First-principles data

SrCoNi2 in R-3m, (11-20) surface, 6.0 Å film; LDA; magnetic moment per atom 0.58 Bohr magnetons per atom
(11-20)-oriented NaLiCuF<sub>6</sub> surface in No. 149, 7.5 Å film; HSE03; magnetic moment per atom 0.19 Bohr magnetons per atom
PrFe2Si2 in I4/mmm; r2SCAN (remark: doubtful: it relaxed to a cell whose proportions differ from the given one's by over 8%); magnetic moment per atom 1.43 Bohr magnetons per atom
MnNi2Al3, (110) film, about 8 Å thick, with Zn for the outermost Al; HSEsol; magnetic moment per atom 0.65 Bohr magnetons per atom
(110)-oriented Sm<sub>2</sub>Mo<sub>2</sub>C<sub>3</sub> surface in No. 12, 9.8 Å film; PBEsol; magnetic moment per atom 1.66 Bohr magnetons per atom
SrCuCo2F8 in Cmmm; PBEsol+U; magnetic moment per atom 0.58 Bohr magnetons per atom
CoNi<sub>3</sub> in No. 166; PBEsol; magnetic moment per atom 0.87 Bohr magnetons per atom; vs lab value: CoNi3 (Fm-3m): saturation moment per atom 0.9 μB (extrapolated to 0 K and infinite field, magnetic induction)
(100)-oriented EuCrO<sub>4</sub> surface in No. 141, 7.3 Å film; SOGGA; magnetic moment per atom 1.17 Bohr magnetons per atom
Ba6Os2N6O in R-3; PBEsol; magnetic moment per atom 0.08 Bohr magnetons per atom
MnIr<sub>5</sub>, thin film exposing the (010) face, about 11 Å thick, with Pt for the outermost Ir; r2SCAN; magnetic moment per atom 0.62 Bohr magnetons per atom
KReCl6 in Fm-3m; PBEsol; magnetic moment per atom 0.25 Bohr magnetons per atom
KMnF<sub>4</sub> (potassium tetrafluoromanganate(III)) in No. 14; PBEsol; magnetic moment per atom 0.67 Bohr magnetons per atom
Co<sub>5</sub>Pt<sub>6</sub>Ni in No. 71; r2SCAN; magnetic moment per atom 1.11 Bohr magnetons per atom
Co<sub>3</sub>Al in No. 187; PBEsol+SOC; magnetic moment per atom 0.98 Bohr magnetons per atom
(001)-oriented HfFeGe surface in No. 139, 19.7 Å film; LDA; magnetic moment per atom 0.58 Bohr magnetons per atom
Mg2ZnNiO4 in Cmmm; OFR2 (remark: not the ground state); magnetic moment per atom 0.25 Bohr magnetons per atom